Simulation summary

Compound & Space group & System & Method & Remark & Result \\
\hline
TiMg2O4 & Fd-3m & constrained to the Mg2SiO4 lattice & DFT (PBE) & - & average nearest-neighbor distance 1.866 Å; mean distance d_avg of the 4 nearest atoms from the Ti site 1.809 Å \\
LaSbN2Cl2 & Pmm2 & constrained to the LaSbN2Br2 lattice & PBE+D3(BJ) & - & average nearest-neighbor distance 2.383 Å; mean distance d_avg of the 2 nearest atoms from the Cl site 2.750 Å \\
C & - & 2D slab, uniaxial strain of +1% in the sheet plane, transverse to the shortest primitive vector & DFT (PBE) & doubtful: the k-mesh, or the interpolation on it, may be too coarse & average nearest-neighbor distance 1.424 Å; shortest C–neighbor distance in the first coordination shell 1.424 Å; maximum distance from C to its first-shell neighbors 1.438 Å; in-plane transverse strain -0.274 % \\
W2Nb2Se5Te3 & P3m1 & +1% biaxial strain in (0001), no Poisson relaxation & rev-vdW-DF2 & - & average nearest-neighbor distance 2.634 Å; shortest W–neighbor distance in the first coordination shell 2.571 Å; maximum distance from W to its first-shell neighbors 2.744 Å \\
Ba4As2O & I4/mmm & on the lattice of Sr4As2O & DFT (PBEsol) & - & average nearest-neighbor distance 2.713 Å; mean distance d_avg of the 2 nearest atoms from the Ba site 2.675 Å \\
AlSb & F-43m & +1% [111] uniaxial strain, lateral dimensions fixed & DFT (PBEsol) & - & average nearest-neighbor distance 2.678 Å; shortest Sb–neighbor distance in the first coordination shell 2.678 Å; maximum distance from Sb to its first-shell neighbors 2.687 Å \\
spinel GeFe2O4 & - & +2.4% biaxial strain in (110), no Poisson relaxation & DFT (PBEsol) & - & average nearest-neighbor distance 1.900 Å; shortest Ge–neighbor distance in the first coordination shell 1.809 Å; maximum distance from Ge to its first-shell neighbors 1.810 Å \\
NiPdGe2 & Pmc2_1 & -2.25% [010] uniaxial strain, lateral dimensions fixed & DFT (PBEsol) & - & average nearest-neighbor distance 2.380 Å; shortest Ge–neighbor distance in the first coordination shell 2.355 Å; maximum distance from Ge to its first-shell neighbors 2.859 Å \\
AlCuTi & I4mm & constrained to the NiCuAl lattice & DFT (PBEsol) & - & average nearest-neighbor distance 2.431 Å; mean distance d_avg of the 14 nearest atoms from the Ti site 2.659 Å \\
Ti3Al & P63/mmc & -2.25% biaxial strain in the (0001) plane, other dimensions held & DFT (PBEsol) & - & average nearest-neighbor distance 2.738 Å; shortest Ti–neighbor distance in the first coordination shell 2.725 Å; maximum distance from Ti to its first-shell neighbors 2.830 Å \\
Zn2La & Imma & +1.6% biaxial strain in (001), no Poisson relaxation & DFT (r2SCAN) & - & average nearest-neighbor distance 2.802 Å; shortest La–neighbor distance in the first coordination shell 3.169 Å; maximum distance from La to its first-shell neighbors 3.924 Å \\
VC & Fm-3m & constrained to the TiC lattice & DFT (PBE) & - & average nearest-neighbor distance 2.168 Å; mean distance d_avg of the 6 nearest atoms from the V site 2.168 Å \\
PbZrO3 & P4mm & on the lattice of PbTiO3 & rev-vdW-DF2 & - & average nearest-neighbor distance 2.079 Å; average first-shell bond length around the Zr site 1.947 Å \\
FeSr2SeO6 & Fm-3m & constrained to the Sr2FeSO6 lattice & DFT (PBEsol) & - & average nearest-neighbor distance 2.036 Å; mean distance d_avg of the 6 nearest atoms from the Se site 1.871 Å \\
GaSBr & - & sheet, +1% biaxial strain in its plane & DFT (PBEsol) & - & average nearest-neighbor distance 2.447 Å; distance between the outermost atomic planes 5.511 Å; shortest Ga–neighbor distance in the first coordination shell 2.395 Å; maximum distance from Ga to its first-shell neighbors 2.551 Å \\
GeF2 & P2_12_12_1 & -4.5% biaxial strain in (100), no Poisson relaxation & rev-vdW-DF2 & - & average nearest-neighbor distance 1.923 Å; shortest F–neighbor distance in the first coordination shell 1.919 Å; maximum distance from F to its first-shell neighbors 1.930 Å \\
Sc2SnTe4 & - & 2D slab & DFT (PBEsol) & - & average nearest-neighbor distance 2.927 Å; distance between the outermost atomic planes 10.56 Å; lattice parameter along the a axis 4.179 Å; mean distance d_avg of the 6 nearest atoms from the Sc site 2.933 Å \\
AsTaO2Se2 & Cmmm & constrained to the VTaO2Se2 lattice & DFT (PBEsol) & - & average nearest-neighbor distance 2.172 Å; mean distance d_avg of the 2 nearest atoms from the As site 2.061 Å \\
SnSi6C7 & R3m & +6.75% shear strain between [0001] and [1-100] & DFT (PBE) & - & average nearest-neighbor distance 1.903 Å; shortest Si–neighbor distance in the first coordination shell 1.850 Å; maximum distance from Si to its first-shell neighbors 1.963 Å \\
V2Hf3Se10 & P-3m1 & +3% biaxial strain in (0001), no Poisson relaxation & PBE+D3(BJ) & - & average nearest-neighbor distance 2.623 Å; shortest V–neighbor distance in the first coordination shell 2.558 Å; maximum distance from V to its first-shell neighbors 2.560 Å \\
CrPSe4 & - & 2D slab, both in-plane lattice constants changed by +3% & DFT (PBEsol) & - & average nearest-neighbor distance 2.279 Å; distance between the outermost atomic planes 3.673 Å; shortest P–neighbor distance in the first coordination shell 2.203 Å; maximum distance from P to its first-shell neighbors 2.305 Å \\
CaFeOS & Cmc21 & -1.5% biaxial strain in the (001) plane, other dimensions held & DFT (PBE) & - & average nearest-neighbor distance 2.066 Å; shortest O–neighbor distance in the first coordination shell 1.876 Å; maximum distance from O to its first-shell neighbors 1.876 Å \\
GaIn3Te4 & - & 2D slab & DFT (PBE) & - & average nearest-neighbor distance 2.767 Å; distance between the outermost atomic planes 5.577 Å; lattice parameter along the a axis 4.315 Å; length of lattice vector b 7.487 Å; mean distance d_avg of the 3 nearest atoms from the Te site 2.842 Å \\
Zn3HgS4 & P3m1 & under +3.38% shear between [1-100] and [11-20] & DFT (r2SCAN) & - & average nearest-neighbor distance 2.352 Å; shortest Zn–neighbor distance in the first coordination shell 2.313 Å; maximum distance from Zn to its first-shell neighbors 2.376 Å \\